Compound  Symmetry  System  Functional  Formation energy [eV/atom]
V₃Ru₃Ir₂  #65  -  DFT-r2SCAN  -0.4
LaCu₄Al₄  #63  non-spin-polarized  DFT-r2SCAN  -0.3